Task: estimate the r²SCAN+rVV10 result for an unsupported 8-cation-layer (110) slab cleaved from ferroelectric o-Hf0.5Zr0.5O2 (Pca21) (polar axis c, Hf and Zr in alternate planes, bare) (remark: not checked against measurements; the k-mesh can miss a band edge).
Answer: electron affinity (from the bulk band edge, mean of both faces) 1.57 eV